Calculated properties

According to vdW-DF-cx, La_Ba (next to 5 Ba and 4 Ga) in tetragonal Ba4AuGa (P4/mmm) (1 in 16) (remark: doubtful: it includes the strain energy of another functional's geometry) has a substitution energy of 0.07 eV.
At the DFT (r2SCAN) level, Bi substituting for Ge (site 1 of 2) in Pd2Ge (P31m) (1 in 9) shows a substitution energy of 1.82 eV.
According to DFT (r2SCAN), P_As (9-fold site) in hexagonal CaPd6As4 (P-6m2) (1 in 12) has a substitution energy of -0.17 eV.
According to r²SCAN+rVV10, Nb_Sb in rhombohedral Sb2Se2Te (R-3m) (1 in 14) has a substitution energy of -0.78 eV.
At the rVV10 level, Se_Te in monoclinic SnTe2 (C2/m) (1 in 16) (remark: doubtful) shows a substitution energy of -0.17 eV.
According to r²SCAN+SOC, Ta_Sc (8-fold site) in rhombohedral Sc4Pt3Ag (R-3m) (1 in 16) (remark: doubtful: it includes the strain energy of another functional's geometry) has a substitution energy of 1.81 eV.
At the hybrid DFT (HSE06) level, Ta_Sn in NaCl-type SnSe (1 in 16) (remark: doubtful: it includes the strain energy of another functional's geometry) shows a substitution energy of 1.76 eV.
At the DFT-PBEsol level, Gd_Ta in bcc Ta (1 in 32) shows a substitution energy of 1.71 eV.
At the optB88-vdW level, Rb_Ba in rhombohedral BaSrBiSbO6 (R3) (1 in 4) (remark: doubtful: it includes the strain energy of another functional's geometry) shows a substitution energy of 3.88 eV.
At the DFT-PBEsol level, Cu substituting for Pt in L12 CrPt3 (Pm-3m) (1 in 24) shows a substitution energy of 0.23 eV.
According to MACE-MPA-0 (machine-learned potential), Al substituting for Sn (next to 4 S and 2 Te) in Sn3PtS6Te2 (Cm) (1 in 12) has a substitution energy of -1.08 eV.
According to rMS-RPBEl, In substituting for Cd in Rb2CaCdF6 (Fm-3m) (1 in 4) (remark: doubtful: it includes the strain energy of another functional's geometry) has a substitution energy of 0.83 eV.
According to DFT (r2SCAN), Eu_Sr in hexagonal SrPd6Sb4 (P-6m2) (1 in 6) (remark: doubtful: it includes the strain energy of another functional's geometry) has a substitution energy of -0.28 eV.
According to SOGGA, Sn_As (site 4 of 6) in trigonal InAl4BAs6 (P3m1) (1 in 24) (remark: doubtful: it includes the strain energy of another functional's geometry) has a substitution energy of 1.82 eV.
At the hybrid DFT (HSE06) level, Ir_Si in tetragonal FeSi2 (P4/mmm) (1 in 16) shows a substitution energy of 0.62 eV.
At the hybrid DFT (HSE06) level, Na_Mg (site 1 of 3) in monoclinic Mg3ZnO4 (Cm) (1 in 12) (remark: doubtful: it includes the strain energy of another functional's geometry) shows a substitution energy of 5.34 eV.